DFT results

* P4/mbm V3B2(110) on Ia-3 In2O3(110): r2SCAN+rVV10 with HSE06 band edges (remark: this method failed a lab check: a barrier's change between two metals on one substrate) electron barrier -0.544 eV, hole barrier 3.15 eV
* P4/mbm Hf3Ge2(100) on Fm-3m SrO(100): r2SCAN+rVV10 with HSE06 band edges (remark: this method failed a lab check: a barrier's change between two metals on one substrate) electron barrier 1.06 eV, hole barrier 3.71 eV